DFT results

At the AM05 level, a neutral vacancy on the calcium sublattice (site 2 of 2) in InCa$_{3}$N$_{3}$ (No. 63) (28-atom supercell, referenced to the pure elements) (remark: doubtful: it includes the strain energy of another functional's geometry) shows a formation energy of 6.0 eV. According to SevenNet-l3i5 (machine-learned potential), Fe2Ga2S5 (P63/mmc) (remark: not the ground state; doubtful: it includes the strain energy of another functional's geometry) has a formation energy of -0.5 eV per atom. At the DFT (LDA) level, the (11-20) surface of Mg3Pd (P63/mmc) (4.6 Å film) (remark: doubtful) shows a density of states within about 0.2 eV of the Fermi level of 0.428 states/eV per atom. At the DFT-PBEsol level, a (001)-oriented surface of In$_{3}$Pd$_{2}$Sr$_{2}$ (No. 12) (thickness t = 13.9 Å) shows a work function of 3.7 eV. According to DFT-PBEsol, the (010) surface of Ru2Co3Ni2 (Cm) (7.1 Å film) has a net magnetic moment of 0.8 μB per atom. According to hybrid DFT (HSE06), Mg4Au3In (R-3m) (remark: doubtful: it includes the strain energy of another functional's geometry) has a formation energy of -0.5 eV per atom. At the vdW-DF3-opt1 level, PtIrGe (No. 216) shows a density of states within about 0.4 eV of the Fermi level of 0.340 states/eV per atom. According to hybrid DFT (HSE06), a neutral vacancy on the cadmium sublattice (next to 4 S) in Cd$_{2}$MgS$_{2}$Te (No. 156) (24-atom supercell, referenced to the pure elements) (remark: doubtful: it includes the strain energy of another functional's geometry) has a formation energy of 3.8 eV. At the optB88-vdW level, ZrTl$_{2}$Br$_{6}$ (No. 12) shows a formation energy of -1.5 eV per atom. At the vdW-DF-cx level, Si substituting for Sn in cubic BaSnO3 (Pm-3m) (1 in 8) (remark: doubtful: it includes the strain energy of another functional's geometry) shows a substitution energy of -1.7 eV. At the DFT (r2SCAN) level, a (10-11)-oriented surface of α-quartz germania (No. 152) (thickness t = 3.4 Å) shows a calculated band gap of 1.4 eV. Measurements on bulk GeO2 (hexagonal, quartz type, P3121) find a band gap of 6.6 eV. According to DFT (r2SCAN), scheelite-type yttrium orthovanadate has a calculated widest gap near the Fermi level of 3.121 eV and a calculated gap between filled and empty levels of 3.121 eV. When YVO4 (I41/amd) is measured, the band gap is 3.8 eV. According to HISS, a (100)-oriented surface of CrInO$_{3}$ (No. 62) (thickness t = 8.0 Å) (remark: not the ground state) has an electron affinity of 4.0 eV. At the hybrid DFT (HSE06) level, a (010)-oriented surface of Hg$_{2}$Cd$_{3}$STe$_{4}$ (No. 1) (thickness t = 6.7 Å) shows an ionization potential of 5.7 eV. According to r2SCAN+rVV10, RhPdNiAl (F-43m) has a density of states within about 0.4 eV of the Fermi level of 0.817 states/eV per atom, a spin polarisation near the Fermi level of -68.80 % and a largest spin moment on one atom of 0.839 μB. At the r2SCAN+rVV10 level, a chlorine dopant on a selenium site (3-fold site) in gamma-Sr$_{2}$GeSe$_{4}$ (1 in every 16 substituted) shows a net spin moment of the cell of 1 μB and a largest spin moment on one atom of 0.243 μB.